Simulation summary

Within PBE0-D3(BJ)//ωB97X-D3(BJ), the gas-phase ion-pair formation e⁻ + Sb(vinyl)Cl2 → Sb(vinyl)Cl⁺ + Cl⁻ + e⁻ (remark: not checked against measurements) is found to have a thermochemical threshold at 0 K of 7.59 eV.
Within ωB97X-D3(BJ), the activated complex through which MoOCl4 and Si2H6 exchange ligands in the gas phase to form MoH(O)Cl3 and SiH3SiH2Cl (singlet reaction channel) is found to have a Si···Cl separation in the nascent bond of 2.52 Å and a Mayer bond index for the forming Si-Cl bond of 0.42.
Within B2GP-PLYP-D3(BJ)//ωB97X-D3(BJ), the gas-phase dissociative electron attachment e⁻ + InEt2(hmds) → InEt(hmds)⁻ + C2H5 (hmds: bis(trimethylsilyl)amido) (remark: not checked against measurements) is found to have a thermochemical threshold at 0 K of 0.55 eV.
gaseous SnMe2(OAc) (name: (acetato)dimethyltin) was studied in ωB97M-V//ωB97X-D3(BJ) (remark: not checked against measurements), where its adiabatic electron affinity (anion optimises to a rearranged structure) equals 2.19 eV.